Calculated properties

In2TiF8 [C2/m]
functional: r²SCAN+U+rVV10
average Bader volume per In atom: 16.0 Å³
average Bader volume per Ti atom: 6.5 Å³
average Bader volume per F atom: 15.2 Å³

YZrCu4 [Pmmm, no. 47]
functional: DFT-r2SCAN
average Bader volume per Y atom: 14.9 Å³
average Bader volume per Zr atom: 15.1 Å³
average Bader volume per Cu atom: 17.3 Å³

La2RhAgZn [P21/m, no. 11]
functional: DFT-r2SCAN
average Bader volume per La atom: 24.7 Å³
average Bader volume per Rh atom: 24.5 Å³
average Bader volume per Ag atom: 29.9 Å³
average Bader volume per Zn atom: 18.8 Å³

Li3FeN2 [Ibam, no. 72]
functional: DFT-r2SCAN
average Bader volume per Li atom: 3.0 Å³
average Bader volume per Fe atom: 10.1 Å³
average Bader volume per N atom: 17.9 Å³

YCu3Rh4O12 [Im-3]
functional: r²SCAN+U
average Bader volume per Y atom: 12.0 Å³
average Bader volume per Cu atom: 9.8 Å³
average Bader volume per Rh atom: 10.7 Å³
average Bader volume per O atom: 10.1 Å³

NbIrZn [P-62m]
functional: DFT-r2SCAN
average Bader volume per Nb atom: 13.4 Å³
average Bader volume per Ir atom: 20.0 Å³
average Bader volume per Zn atom: 12.3 Å³

RaTi(BO3)2 [R-3m]
functional: DFT-r2SCAN
average Bader volume per Ra atom: 26.7 Å³
average Bader volume per Ti atom: 6.7 Å³
average Bader volume per B atom: 1.6 Å³
average Bader volume per O atom: 14.5 Å³

CrAu5 [Amm2, no. 38]
functional: DFT-r2SCAN
average Bader volume per Cr atom: 11.8 Å³
average Bader volume per Au atom: 18.3 Å³

BaPtAsO6 [P312, no. 149]
functional: DFT-r2SCAN
average Bader volume per Ba atom: 26.0 Å³
average Bader volume per Pt atom: 12.3 Å³
average Bader volume per As atom: 6.0 Å³
average Bader volume per O atom: 14.3 Å³

Ga2S3 [P6122, no. 178]
functional: DFT-r2SCAN
average Bader volume per Ga atom: 12.5 Å³
average Bader volume per S atom: 28.3 Å³

CaRuF6 [C2/m, no. 12]
functional: r²SCAN+rVV10
average Bader volume per Ca atom: 12.1 Å³
average Bader volume per Ru atom: 10.6 Å³
average Bader volume per F atom: 13.7 Å³

Nd2MoC2 [P42/mnm, no. 136]
functional: DFT-r2SCAN
average Bader volume per Nd atom: 20.6 Å³
average Bader volume per Mo atom: 17.6 Å³
average Bader volume per C atom: 14.6 Å³

Rb3CuBr5 [I422]
functional: r²SCAN+U+rVV10
average Bader volume per Rb atom: 28.3 Å³
average Bader volume per Cu atom: 14.3 Å³
average Bader volume per Br atom: 41.0 Å³

Sr2ScNpO6 [P21/c, no. 14]
functional: r²SCAN+U
average Bader volume per Sr atom: 16.6 Å³
average Bader volume per Sc atom: 8.4 Å³
average Bader volume per Np atom: 14.6 Å³
average Bader volume per O atom: 14.4 Å³

SrMg4 [I4/m, no. 87]
functional: DFT-r2SCAN
average Bader volume per Sr atom: 23.0 Å³
average Bader volume per Mg atom: 29.3 Å³

ordered Sr0.5Ca0.5S [P4/nmm, no. 129]
functional: r²SCAN+rVV10
average Bader volume per Sr atom: 18.1 Å³
average Bader volume per Ca atom: 13.8 Å³
average Bader volume per S atom: 34.3 Å³